Computed values

wurtzite AlN (P63mc), pair made of an Y-on-Al substitution and an Al monovacancy, charge -1, spin 1, about Cs symmetry, nucleus: Al with 4 N at 1.87 to 1.89 Å, 1.88 Å from the atom with the most spin, mean of 2 alike | HSE06 (remark: the isotropic part lacks core polarization) | smallest-magnitude principal value of the ²⁷Al hyperfine tensor -9.98 MHz | aluminum-27 A-tensor principal value ranked second by magnitude -12.2 MHz | ²⁷Al principal hyperfine constant Aii (largest in magnitude) -12.6 MHz
gaseous SiMe2(OSiH3), name: dimethyl(siloxo)silicon | binary-encounter-Bethe (BEB) theory on Hartree-Fock orbitals with an ωB97M-V threshold (remark: this method missed its lab check) | peak electron-impact total ionization cross section (TICS) 14.2 Å²
rocksalt MgO, pair made of a Ti-on-Mg substitution and an O monovacancy, charge -1, spin 3/2, about C4v symmetry, nucleus: Mg with 5 O at 2.11 to 2.15 Å, 2.81 Å from the atom with the most spin, mean of 4 alike | PBEsol on HSE06 geometries (remark: not a gapped ground state in this method; the isotropic part lacks core polarization) | A_iso(²⁵Mg) -7.90 MHz | axial component b of the ²⁵Mg hyperfine tensor (A∥ = A_iso + 2b) -0.60 MHz
[Ta(C6H10NO4)(OH)2(H2O)] in aqueous solution, pentagonal bipyramidal, singlet, ligand bound by 2 alcohol O, 1 amine N and 1 carboxyl O; ligand, in any protonation state: bicinate | ωB97M-V/SMD//B3LYP-D4 with 12 explicit outer waters | net intrinsic atomic orbital charge of the outer-sphere water molecules -0.14 e
bond-breaking step RuOF4* → RuOF3* + F* on zinc-precovered ruthenium (0001), 15.7 Zn nm⁻², surface cell area 1.02 nm² | optB88-vdW//rev-vdW-DF2 (remark: the same calculation in rev-vdW-DF2 missed its lab check on clean surfaces' barriers; the barrier may be far too high, as the path may not begin at the reactant's lowest pose) | apparent activation energy relative to the gas-phase reactant -2.61 eV
the aqueous oxidation of the Si-Sb bond of SiH2(OH)-SbH2 (a cluster model of antimony-doped silicon) by peracetic acid, 3 further explicit waters, etchant at 1 mol/L, multistep oxidation | ωB97M-V/SMD//B3LYP-D4 (remark: this method missed its lab check; the change with temperature is unreliable) | log10 k (Eyring, per bond, k in s⁻¹, 80 °C, 1 M etchant) -1.4
wurtzite ZnO, pair made of an Ag-on-Zn substitution and a Mg-on-Zn substitution, charge 0, spin 1/2, about C1 symmetry, nucleus: O with 1 Mg at 1.92 Å, 2 Zn at 1.97 to 1.99 Å and 1 Ag at 2.09 Å, 2.09 Å from the atom with the most spin | r2SCAN on HSE06 geometries | ¹⁷O quadrupolar coupling constant CQ -2.56 MHz | Voronoi atomic spin population ρ 0.136 electrons
the reaction 1/2 [Cu(Me-amd)]2(g) → Cu(s) + 1/2 HMe-amd(g) + 1/2 CH3NC(CH3)NCH2(g), HMe-amd: N,N'-dimethylacetamidine, Me-amd: N,N'-dimethylacetamidinate | optB88-vdW//rev-vdW-DF2 (remark: this method missed its lab check, putting depositions too far uphill) | reaction energy without zero-point or thermal corrections 0.14 eV | ΔrG at 200 °C, pi = 1 bar for every gas -0.37 eV | ΔrG at 300 °C, pi = 1 bar for every gas -0.47 eV | ΔrG at 400 °C, pi = 1 bar for every gas -0.57 eV
the reactant complex of the gas-phase silylation RhCl3 + SiHCl3 → Rh(SiCl3)Cl2 + HCl, singlet | ωB97X-D3(BJ) (remark: a ground state's spin is unsure) | S − ΣS(free reactants) at 298 K, 1 bar -170.2 J/(mol K)
amorphous multicomponent oxide with In, Ga and Zn cations in a mole ratio of 3:1:1, In atom (bonded to 5 O; 3.67 Å from the defect) at an O vacancy holding one H (charge +1; as H on metal; the missing O was bonded to 1 In and 2 Ga; nearest metals Ga at 1.9 Å, Ga at 2.2 Å, In at 2.8 Å, In at 3.4 Å and In at 3.5 Å) | r2SCAN (remark: not checked against measurements; a learned potential made the glass; without the cell's charged background, about 0.2 eV higher per unit of positive charge; with the core hole its sign may differ) | initial-state In 1s binding energy relative to the average for indium in the defect-free film -0.47 eV | initial-state In 1s core-level binding energy shift relative to the same atom in the defect-free structure -0.09 eV
β-Ga2O3 (C2/m), Au-on-Ga substitution, Ga(oct) site, charge state 0, [defect] = 1 × 10²⁰ cm⁻³ | r2SCAN + T-matrix and Boltzmann transport (remark: this method missed its lab check) | average mass-only phonon-defect scattering rate at 1.5 THz 2.2 ns⁻¹ | average mass-only phonon-defect scattering rate at 2 THz 13 ns⁻¹ | average mass-only phonon-defect scattering rate at 3 THz 95 ns⁻¹ | average mass-only phonon-defect scattering rate at 4 THz 53 ns⁻¹ | average mass-only phonon-defect scattering rate at 6 THz 28 ns⁻¹
dissociative loss of I from Al(N(CH3)2)3I* to Al(N(CH3)2)3* + I* on Al/Cu-terminated η2-CuAl(001), with b < c < a | rev-vdW-DF2 | dTS(Al-I), breaking bond 2.82 Å | transition-state imaginary-mode wavenumber with immobile slab atoms, sign dropped 21 cm⁻¹ | net Bader charge of the adsorbate at the transition state -1.02 e | ZPVE correction to the forward barrier height -0.08 eV
hydroxylated α-Al2O3(0001) with 15.3 bridge-bonded OH per nm², in which 5.1 OH per nm² have been substituted by Br, removal of one surface atom as AlBr3(g), 1.37 nm² surface cell | RPBE//r2SCAN+rVV10 (remark: not checked against measurements; a rebuilt layer, which a real surface needn't reach; an upper bound) | ΔE_rem (minimum over sites found, any ligands supplied by the surface) 0.97 eV
amorphous In-Ga-Zn oxide (In:Ga:Zn = 1:2:1), O atom (bonded to 1 In and 2 Ga; 3.17 Å from the defect) at an O vacancy (charge 0; the missing O was bonded to 1 In and 2 Ga; nearest metals Ga at 1.6 Å, Ga at 1.6 Å, In at 2.9 Å, Ga at 3.1 Å and Zn at 3.1 Å) | HSE06 on r2SCAN geometries (remark: such values missed their lab check; a learned potential made the glass) | ¹⁷O quadrupolar coupling constant C_Q 6.05 MHz
amorphous ZrSiO4 network, one Ar atom, at one cell's bottleneck, in a ring of 1 Zr, 6 Si and 7 O atoms, centred 1.68 Å from the nearest atom of the undisturbed glass, closest contact Ar to O 2.60 Å | rev-vdW-DF2 on r2SCAN+rVV10 geometries (remark: not checked against measurements; a learned potential made the glass) | ETS − E_gas for permeation (TS: highest point of the easiest path through the glass, gas: free-gas reference state) 2.17 eV | migration energy Em (deepest site to the peak of the lowest-barrier path across the glass) 2.21 eV
elementary step HCOOH* ⟶ COOH* + H* on an Ir(211) surface precovered with hexafluoroacetylacetonate at 1.6 nm⁻², 1.82 nm² cell, hfac: hexafluoroacetylacetonate | r2SCAN+rVV10//rev-vdW-DF2 (remark: the same calculation in rev-vdW-DF2 missed its lab check on clean surfaces' barriers; the barrier may be too high, as the path starts above the reactants' lowest state; the path may rise further; only an estimate, as no saddle converged) | activation barrier relative to the adsorbed reactant 0.53 eV | transition-state energy relative to the separately adsorbed products 1.44 eV